Computed values

ordered CuGa0.5Al1.5 (P-4m2, tetragonal)
functional: r²SCAN
product of resistivity and electron mean free path along the c direction: 9.852 10⁻¹⁶ Ω m²

CuNb2Zr2 (I4/mmm, tetragonal)
functional: r²SCAN
product of resistivity and electron mean free path along the c direction: 16.33 10⁻¹⁶ Ω m²

Al2RhRu2Ta (P4mm, tetragonal)
functional: r²SCAN
remark: doubtful
product of resistivity and electron mean free path along the c direction: 89.48 10⁻¹⁶ Ω m²

Ga3Ru2Sr (P6/mmm, hexagonal)
functional: GGA-PBEsol
product of resistivity and electron mean free path along the c direction: 9.664 10⁻¹⁶ Ω m²
Poisson's ratio (Hill): 0.314
vL (polycrystal): 4.811 km/s
polycrystalline transverse sound velocity: 2.507 km/s
Debye temperature ΘD from the average sound velocity: 318.9 K

RuCuAl4 (P3m1)
functional: r²SCAN
product of resistivity and electron mean free path along the c direction: 12.98 10⁻¹⁶ Ω m²

Ga2SrB2N (I4/mmm, tetragonal)
functional: GGA-PBEsol
product of resistivity and electron mean free path along the c direction: 11.95 10⁻¹⁶ Ω m²

La2Mg3Ca (P4/mmm, tetragonal), fixed SrMg3La2 cell
functional: GGA-PBEsol
product of resistivity and electron mean free path along the c direction: 23.04 10⁻¹⁶ Ω m²

Ga3CuAgLa (P-6m2, hexagonal)
functional: GGA-PBEsol
product of resistivity and electron mean free path along the c direction: 15.40 10⁻¹⁶ Ω m²

Ba2Sr2Ag (P4/mmm), on the lattice of Ba2Sr2Cu
functional: GGA-PBEsol
product of resistivity and electron mean free path along the c direction: 27.69 10⁻¹⁶ Ω m²

Mo2TiTa3 (P4/mmm, tetragonal)
functional: r²SCAN
product of resistivity and electron mean free path along the c direction: 17.69 10⁻¹⁶ Ω m²

LaRu2GeP (I4mm), on the lattice of SrRu2GeP
functional: GGA-PBEsol
product of resistivity and electron mean free path along the c direction: 9.898 10⁻¹⁶ Ω m²

Nb3CN2 (P-62m, hexagonal)
functional: r²SCAN
product of resistivity and electron mean free path along the c direction: 15.25 10⁻¹⁶ Ω m²

Ga3Rh2Y (P6/mmm, hexagonal)
functional: r²SCAN
remark: doubtful
product of resistivity and electron mean free path along the c direction: 8.749 10⁻¹⁶ Ω m²

LaScSi (P4/nmm)
functional: r²SCAN
product of resistivity and electron mean free path along the c direction: 14.08 10⁻¹⁶ Ω m²

CTiV (P-3m1, trigonal), (2,2) superlattice
functional: r²SCAN
product of resistivity and electron mean free path along the c direction: 16.26 10⁻¹⁶ Ω m²

Al3Cu2Ba (P6/mmm, hexagonal)
functional: r²SCAN
product of resistivity and electron mean free path along the c direction: 14.35 10⁻¹⁶ Ω m²

PtLaMg (P4/nmm, tetragonal)
functional: r²SCAN
product of resistivity and electron mean free path along the c direction: 30.46 10⁻¹⁶ Ω m²

ordered Ba0.5Sr0.25Ca0.25 (P4mm, tetragonal)
functional: AM05
product of resistivity and electron mean free path along the c direction: 35.07 10⁻¹⁶ Ω m²

Zn2PtY3 (P-3m1, trigonal), fixed Sc3PtZn2 cell
functional: r²SCAN
product of resistivity and electron mean free path along the c direction: 16.91 10⁻¹⁶ Ω m²

AgAu (P4/nmm), on the lattice of AgIn
functional: GGA-PBEsol
product of resistivity and electron mean free path along the c direction: 11.76 10⁻¹⁶ Ω m²

AlTi2 (I4/mcm, tetragonal)
functional: r²SCAN
product of resistivity and electron mean free path along the c direction: 8.255 10⁻¹⁶ Ω m²

Ru2Re (P63/mmc, hexagonal)
functional: r²SCAN
product of resistivity and electron mean free path along the c direction: 6.866 10⁻¹⁶ Ω m²

GaZnAu2La (I-4m2, tetragonal), fixed SrAu2ZnGa cell
functional: GGA-PBEsol
product of resistivity and electron mean free path along the c direction: 19.87 10⁻¹⁶ Ω m²

AuZrGe2 (P4/mmm, tetragonal)
functional: r²SCAN
product of resistivity and electron mean free path along the c direction: 12.25 10⁻¹⁶ Ω m²

ScZr3Ge2 (P-4m2)
functional: r²SCAN
product of resistivity and electron mean free path along the c direction: 29.41 10⁻¹⁶ Ω m²

BaMgSi3 (I-4m2)
functional: r²SCAN
product of resistivity and electron mean free path along the c direction: 23.51 10⁻¹⁶ Ω m²

MoSi2 (P4/mmm)
functional: r²SCAN
product of resistivity and electron mean free path along the c direction: 5.586 10⁻¹⁶ Ω m²

PtLaAs (P63/mmc, hexagonal)
functional: GGA-PBEsol
product of resistivity and electron mean free path along the c direction: 110.6 10⁻¹⁶ Ω m²
Poisson's ratio (Hill): 0.329
vL (polycrystal): 4.064 km/s
polycrystalline transverse sound velocity: 2.054 km/s
Debye temperature ΘD from the average sound velocity: 245.2 K

AgB (R-3m, rhombohedral)
functional: GGA-PBEsol
product of resistivity and electron mean free path along the c direction: 16.85 10⁻¹⁶ Ω m²

ordered AgSi0.5Sn0.5 (P4/mmm, tetragonal)
functional: r²SCAN
product of resistivity and electron mean free path along the c direction: 11.81 10⁻¹⁶ Ω m²

Y3PTe2 (P-3m1)
functional: r²SCAN
product of resistivity and electron mean free path along the c direction: 22.04 10⁻¹⁶ Ω m²

Al2Pt2LaB (P4/mmm, tetragonal)
functional: GGA-PBEsol
product of resistivity and electron mean free path along the c direction: 23.34 10⁻¹⁶ Ω m²